First-principles data

1. CdAl4O7 (C2/c), electrons: r2SCAN+SOC S at carrier concentration 1e+18 cm⁻³ and T = 900 K -526 μV K⁻¹, S at carrier concentration 1e+19 cm⁻³ and T = 900 K -330 μV K⁻¹, S at carrier concentration 1e+20 cm⁻³ and T = 900 K -150 μV K⁻¹
2. NaDySe2 (R-3m), holes: r2SCAN+SOC S at carrier concentration 1e+18 cm⁻³ and T = 900 K 672 μV K⁻¹, S at carrier concentration 1e+19 cm⁻³ and T = 900 K 474 μV K⁻¹, S at carrier concentration 1e+20 cm⁻³ and T = 900 K 284 μV K⁻¹, S at carrier concentration 1e+21 cm⁻³ and T = 900 K 124 μV K⁻¹